First-principles data

PtIn$_3$ (Immm, #71)
functional: DFT (r2SCAN)
formation energy: -0.43 eV/atom

Cs2NbCrAs4 (Ccce)
functional: DFT (r2SCAN)
shear modulus: 10 GPa
Young's modulus: 26 GPa

CoGaAl (I4/mmm, #139)
functional: DFT (r2SCAN)
volume: 14.8 Å³/atom

NiHf2O6 (I4/mmm)
functional: r2SCAN+U
remark: the magnetic order is undecided
magnetic moment: 0.23 μB/atom

LiAlHO (Cm, #8)
functional: r2SCAN+rVV10
density: 2.32 g/cm³
energy above competing phases: 51 meV/atom
cohesive energy: 4.24 eV/atom
states at Fermi level: 0.07 per eV per atom

Mg3Mo2O6 (C2/m)
functional: r2SCAN+U
shear modulus: 104 GPa
Young's modulus: 254 GPa

Mn$_3$GaC (Pm$\bar{3}$m, #221)
functional: DFT (r2SCAN)
bulk modulus: 115 GPa

NiGaTe$_2$ (P$\bar{3}$m1, #164)
functional: r2SCAN+rVV10
magnetic moment: 0.00 μB/atom

Cr$_3$CAs (Cmcm, #63), (130) face
functional: DFT (r2SCAN)
work function: 4.50 eV

MoCrB$_4$ (R3m, #160), double counting: fixed, bands: r2scan, kelvin: 600
functional: r2SCAN+DMFT at 600 K with a fixed double counting
magnetic ions' share of the states at the poorer edge of the gap by DMFT, taken as 0 if there is no gap or a wide band sets it: 0.00 %

MnAl$_6$ (Cmcm, #63)
functional: DFT (r2SCAN)
formation energy: -0.12 eV/atom
experiment: formation enthalpy -21.6 kcal/mol (298 K)

Y$_2$Cu$_4$As$_5$ (I4/mmm, #139), without spin polarization
functional: r2SCAN+rVV10
volume: 17.6 Å³/atom

Ga$_2$SnO$_3$ (P$\bar{3}$m1, #164)
functional: r2SCAN+rVV10
formation energy: -1.44 eV/atom

Ba$_6$AuScAl$_2$Ta$_2$O$_{18}$ (Immm, #71)
functional: DFT (r2SCAN)
formation energy: -2.96 eV/atom

Zn$_4$BeO$_5$ (P2$_1$/c, #14)
functional: DFT (r2SCAN)
density: 5.27 g/cm³
energy above competing phases: 55 meV/atom
cohesive energy: 4.24 eV/atom

CrNb$_9$O$_7$ (P4/mmm, #123), double counting: following, bands: pbesol, kelvin: 600
functional: PBEsol+DMFT at 600 K, paramagnetic
paramagnet's gap by DMFT: 0.0 eV
mass enhancement by DMFT: 1.21
electronic heat capacity coefficient γ by DMFT, per formula unit: 18.6 mJ/(mol K²)
paramagnet's largest lasting local moment along one axis by DMFT: 0.50 μB
largest instantaneous local moment along one axis by DMFT: 1.94 μB

Ti2V4CoAl3 (R-3m)
functional: DFT (PBEsol)
bulk modulus: 160 GPa

InVO3 (Pcca)
functional: r2SCAN+U
density: 6.04 g/cm³
energy above competing phases: 37 meV/atom

Sc$_3$Co$_4$Pd$_2$In$_2$Sn (Immm, #71)
functional: DFT (r2SCAN)
bulk modulus: 119 GPa

Y2Mn3Ni (R-3m), no spin
functional: DFT (r2SCAN)
calculated band gap: 0.00 eV

Ta$_7$C (C2/m, #12)
functional: DFT (r2SCAN)
density: 16.01 g/cm³
energy above competing phases: 82 meV/atom
cohesive energy: 8.10 eV/atom
states at Fermi level: 0.89 per eV per atom

Mo$_3$Mn$_2$C (P4$_1$32, #213)
functional: DFT (r2SCAN)
magnetic moment: 0.00 μB/atom

CoC$_4$ (Pmmm, #47)
functional: r2SCAN+rVV10
density: 4.48 g/cm³
energy above competing phases: 563 meV/atom
cohesive energy: 6.60 eV/atom
states at Fermi level: 0.05 per eV per atom

ZnMnGeO4 (Pnma), (201) surface
functional: r2SCAN+U
ionization potential: 5.53 eV

Ti8Si (Pca21)
functional: DFT (r2SCAN)
density: 4.52 g/cm³
energy above competing phases: 52 meV/atom
cohesive energy: 4.87 eV/atom
states at Fermi level: 0.85 per eV per atom

LaScC2 (C2/m)
functional: DFT (r2SCAN)
volume: 17.3 Å³/atom

Cs$_2$AgBi (Cmcm, #63)
functional: DFT (r2SCAN)
formation energy: -0.43 eV/atom

TiIr2O7 (P2/m)
functional: r2SCAN+rVV10
volume: 11.1 Å³/atom

TmYMn$_2$C$_2$ (P$\bar{4}$m2, #115)
functional: DFT (r2SCAN)
remark: 4f moments left out
largest atomic moment: 2.88 μB
magnetisation: 0.00 T
size of the spin polarisation at Fermi level: 0.00 %
lead of parallel spins over the best other order: -130 meV per magnetic atom

CuV$_6$O$_{15}$ (Fmm2, #42)
functional: DFT (r2SCAN)
formation energy: -2.35 eV/atom

NaIn2Bi (Pmma)
functional: r2SCAN+rVV10
magnetic moment: 0.00 μB/atom

NdCoIn$_2$ (Pmma, #51)
functional: DFT (r2SCAN)
remark: 4f moments left out; the magnetic order is undecided
largest atomic moment: 1.98 μB
magnetisation: 0.24 T
size of the spin polarisation at Fermi level: 9 %
lead of parallel spins over the best other order: 0.0 meV per magnetic atom